Computed values

- Mg3Se2S (Cc): r²SCAN K0 53 GPa
- SrSeO4 (010) (P2_1/c): r2SCAN+rVV10 (remark: about 0.4 eV more on a face of like energy) electron affinity Eea calculated with a semilocal XC functional 3.13 eV, E_vac − E_VBM (semilocal DFT) 7.73 eV